crystal, symmetry, theory, Ga 4p orbital occupancy per atom, Ga 4p-band center vs. EF (occupied states) [eV]
Sr₂PtAuGa₄, Amm2, DFT-r2SCAN, 2.4, -2.80